Computed values

isolated Hf atom on a suspended pristine 1T-SnS2 monolayer was studied in rev-vdW-DF2 on r2SCAN+rVV10 geometries (remark: the same calculation in r2SCAN+rVV10 missed its lab check; may not be converged; a lower state that displaces an atom of the sheet isn't counted), where its binding energy at the most stable site, relative to the free atom (positive = bound) equals 6.87 eV. C on S's site next to W on Mo's site in 2H-MoS2 [P63/mmc] (2H polytype, at the measured lattice, charge 0, Cs symmetry, local vibrational mode: the 3rd highest of 3) was studied in PBEsol, where its vibrational frequency in the harmonic approximation equals 598 cm⁻¹. A substitutional Li impurity at the Zr site (Li_Zr) in monoclinic zirconium(IV) oxide [P2_1/c, #14] (charge -2, spin 1/2, about C1 symmetry, nucleus: Zr with 7 O at 2.03 to 2.25 Å, 2.17 Å from the atom with the most spin) was studied in r2SCAN on HSE06 geometries (remark: this charge is never the stable one; the isotropic part lacks core polarization; in a test radical the isotropic part was over 25% off the all-electron value), where its ⁹¹Zr dipolar hyperfine term T (A∥ = a_iso + 2T) equals 0.69 MHz. Within PBE0-D3(BJ)//ωB97X-D3(BJ), the gas-phase formation of W(C2H5)(CH3)5 and Zn(C2H5)(CH3) from W(CH3)6 and Zn(C2H5)2 via ligand exchange (remark: not checked against measurements) is found to have a H(TS) − ΣH(isolated starting reactants) at 298 K for step 1 of 2 on the singlet path of 9.1 kJ mol⁻¹.